Simulation summary

With HSE06 on r2SCAN geometries, we obtain for an H atom (neighbours In at 1.87 Å (which has 4 O), In at 2.06 Å (4 O), Zn at 2.21 Å (3 O); nearest O at 2.64 and 2.67 Å) at an O vacancy holding one H (charge +1; as H on metal; the missing O was bonded to 2 In and 1 Zn; nearest metals In at 2.0 Å, Zn at 2.1 Å, In at 2.1 Å, Ga at 3.5 Å and In at 3.5 Å) in a-InGaZnO (In:Ga:Zn = 4:2:3) (remark: such values missed their lab check, which had only other elements; a learned potential made the glass) a NQCC C_Q for ²H of 0.037 MHz and an electric-field-gradient (EFG) asymmetry η of 0.76.
Calculations on an O atom (in C5H9O2; bonded to C, and to Hf of the surface; one of 2 alike) of reacted tBuCOOH (split into C5H9O2 (on Hf) and H (on O)) on a-HfO<sub>2</sub> functionalized with OH at 6.7 groups/nm² (θ = 0.84 nm⁻²) with HSE06 ΔSCF on r2SCAN+rVV10 geometries (remark: not checked against measurements; one small patch, and a learned potential made the glass; other products may be lower) yield a core-level O 1s binding-energy shift (relative to O bonded to C in gaseous tBuCOOH) of -1.63 eV.
Calculations on SiH<sub>4</sub>* + Cl* → SiH<sub>3</sub>* + HCl* on Si-terminated tetragonal WSi<sub>2</sub>(112) with harmonic transition-state theory on RPBE//rev-vdW-DF2 yield a log10 of the forward rate coefficient in s⁻¹ per surface site at 200 °C, for unit coverages of the reactants of -5.6, a log10 of the forward rate coefficient in s⁻¹ per surface site at 300 °C, for unit coverages of the reactants of -2.6, a log10 of the forward rate coefficient in s⁻¹ per surface site at 400 °C, for unit coverages of the reactants of -0.5 and a log10 of the reverse rate coefficient in s⁻¹ per surface site at 300 °C, for unit coverages of the reacting species of 3.0.
Calculations on the reaction AsH3(g) → AsH2* + H* (dissociative adsorption) at two top atoms that surface each other across a trough (bare Si and bare Si) on otherwise H-covered Si(110) (1.25 nm² cell) with r2SCAN+rVV10 yield a change in zero-point energy on adsorption, before reaction of 0.02 eV and a ZPE correction to the reaction energy, separated reactants → product of 0.07 eV.